DFT results

[ωB97M-V//ωB97X-D3(BJ)] gaseous Ni(CO)2(py), name: dicarbonyl(pyridine)nickel: change in the cation's energy on relaxing from the neutral's geometry = -0.64 eV, change in the anion's energy on relaxing from the neutral's geometry = -0.20 eV
[r2SCAN+rVV10] amorphous HfO2 with 6.7 OH per nm², (cyclopentadienyl)tris(dimethylamido)hafnium adsorbed on a full inhibitor layer of butanethiol (bound by BuSH + OH* → C4H9S* + H2O; 3.3 per nm²), 1.19 nm² cell (remark: not checked against measurements; one patch of a glass that a learned potential made): molecular adsorption energy (negative if bound) = -0.84 eV
[harmonic transition-state theory on rev-vdW-DF2] the reaction Rh(CH2CHCH2)2* → Rh(CH2CHCH2)(CH2CHCH)* + H* on Rh(211) (remark: this method missed its lab check on barriers): log10 of the forward rate constant in s⁻¹ (200 °C) = 8.4, log10 of the forward rate constant in s⁻¹ (300 °C) = 9.3, log10 of the forward rate constant in s⁻¹ (400 °C) = 9.9, log10 of the backward rate constant in s⁻¹ (300 °C, per site at unit coverages) = 5.4
[transition-state theory on ωB97M-V//r2SCAN+rVV10] amorphous SiO2 with 4.1 OH per nm², bis(ethylcyclopentadienyl)ruthenium adsorbed on a full inhibitor layer of 1,2,4-triazole (bound by triazole + OH* → C2H2N3* + H2O; 3.4 per nm²), 1.45 nm² cell (remark: not checked against measurements; one patch of a glass that a learned potential made; the slab has a lower form; with estimated vibrations): Arrhenius activation energy of molecular desorption (250 °C) = 0.78 eV, log10 of the rate constant of molecular desorption in s⁻¹ (150 °C) = 8.9, log10 of the rate constant of molecular desorption in s⁻¹ (250 °C) = 10.7, log10 of the rate constant of molecular desorption in s⁻¹ (350 °C) = 11.9
[r2SCAN on HSE06 geometries] β-Si3N4 in P63/m, Zn on Si's site, charge 0, spin 1, about Cs symmetry, nucleus: Si with 4 N at 1.72 to 1.73 Å, 4.1 Å from the atom with the most spin, mean of 2 alike (remark: the isotropic part lacks core polarization): isotropic ²⁹Si hyperfine coupling a = 11.4 MHz, axial ²⁹Si hyperfine coupling b (A∥ = a + 2b) = 0.16 MHz
[PBE0-D3(BJ)/SMD//B3LYP-D4 with no outer waters and a literature proton hydration energy] the aqueous half-reaction [VOF2(OH)(H2O)2] + e⁻ ⇌ [VOF2(OH)(H2O)]⁻ + H2O (remark: the same calculation in ωB97M-V/SMD missed its lab check; the method's mean absolute error on like measurements is 0.38 V): standard reduction potential vs SHE = 0.75 V
[harmonic transition-state theory on optB88-vdW//rev-vdW-DF2] surface reaction TaI2* + H* → TaI* + HI* on the Si-terminated TaSi2(10-12) surface (remark: the same calculation in rev-vdW-DF2 missed its lab check on barriers; the surface itself rearranges): log10 of the forward rate constant in s⁻¹ (200 °C, per site at unit coverages) = -2.9, log10 of the forward rate constant in s⁻¹ (300 °C, per site at unit coverages) = -0.1, log10 of the forward rate constant in s⁻¹ (400 °C, per site at unit coverages) = 2.0
[r2SCAN with HSE06 band edges] cubic Dy2O3, zinc interstitial (Zn_i) (remark: a lower state may be missing; the host's gap may be too narrow; 4f levels left out): transition level above valence band (+2/0) = 4.18 eV, transition level below conduction band (+2/0) = 1.27 eV, transition level above valence band (0/-1) = 4.82 eV, transition level below conduction band (0/-1) = 0.63 eV
[harmonic transition-state theory on rev-vdW-DF2] Co(CH2CHCH2)(CO)* fragmentation step giving Co(CO)* + CH2CHCH2* on an Co(0001) slab (remark: this method missed its lab check on barriers; DFT didn't follow the whole path): log10 of the forward rate constant in s⁻¹ (200 °C) = 7.2, log10 of the forward rate constant in s⁻¹ (300 °C) = 8.1, log10 of the forward rate constant in s⁻¹ (400 °C) = 8.8, log10 of the backward rate constant in s⁻¹ (300 °C, per site at unit coverages) = 8.4
[dielectric-dependent range-separated hybrid r2SCAN] interstitial vanadium inside the layer in free-standing monolayer 2H-MoTe2 (remark: the defect holds the carrier little better than the perfect sheet does; such values missed their lab check): transition level above valence band (0/-1) = 1.69 eV, transition level below conduction band (0/-1) = 0.22 eV, transition level relative to the vacuum level (0/-1) = -3.71 eV, transition level above valence band (-1/-2) = 2.18 eV, transition level below conduction band (-1/-2) = -0.27 eV, transition level relative to the vacuum level (-1/-2) = -3.22 eV
[PBEsol ΔSCF on r2SCAN+rVV10 geometries] pristine molybdenum (110) substrate, surface Mo atom (bonded to 10 Mo, and to Mo of the adsorbate; level with the adsorbate-free surface's top heavy atom) beside reacted MoF6 (split into F4Mo (on Mo) and 2 × F (on Mo)), coverage 0.89 per nm² (remark: its lab check passed, but had no case like this; other products may be lower): core-level Mo 3d5/2 binding energy (from the Fermi level, calibrated to one measured line) = 227.57 eV, core-level Mo 3d5/2 binding-energy shift (relative to the substrate's own line) = -0.32 eV
[r2SCAN+rVV10] calcium- and zirconium-codoped wurtzite GaN, with 25% and 25% of cation sites occupied, respectively, stress-free, one quasi-random Ga24Ca12Zr12N48 cell (remark: not checked against measurements): lattice constant a = 3.467 Å, lattice constant c = 5.272 Å
[r2SCAN+rVV10 with HSE06 band edges] α-SnO in P4/nmm, Mg on Sn's site, with the pure elements as reservoirs (remark: an unsure finite-size correction; not checked against measurements): formation energy with Fermi level in mid gap = -2.14 eV, most stable charge with Fermi level in mid gap = 0.00 e
[HSE06 (partly with r2SCAN force constants) + T-matrix and Boltzmann transport] α-Al2O3 in R-3c, S on O's site, neutral, 1e20 defects/cm³ (remark: the same calculation in r2SCAN missed its lab check): mean phonon-defect scattering rate (2 THz) = 0.34 ns⁻¹, mean phonon-defect scattering rate (3 THz) = 1.9 ns⁻¹, mean phonon-defect scattering rate (4 THz) = 7.6 ns⁻¹, mean phonon-defect scattering rate (6 THz) = 140 ns⁻¹, mean phonon-defect scattering rate (8 THz) = 150 ns⁻¹, mean phonon-defect scattering rate (12 THz) = 160 ns⁻¹
[HSE06 on r2SCAN geometries] amorphous InGaZnO4 (cooled at 3 K/ps), Ga atom (bonded to 4 O; 2.68 Å from the defect) at interstitial H (charge +1; as a hydroxyl; nearest metals Zn at 2.4 Å, Zn at 2.5 Å, In at 2.7 Å, Ga at 2.7 Å and Zn at 2.8 Å) (remark: such values missed their lab check; a learned potential made the glass; includes a lasting rearrangement of the glass): quadrupole coupling C_Q of ⁷¹Ga = 26.1 MHz
[optB88-vdW on rev-vdW-DF2 geometries] pristine (0001) facet of Ru, ordered monolayer of the carboxylic acid C13H26O2 (R-COOH → RCOO* + ½ H2, R = dodecyl), 4.54 molecules per nm², 2 per cell (remark: this kind of calculation missed its lab check; such changes were mostly too negative; noisy by about 0.05 eV): change in work function on coating = -1.47 eV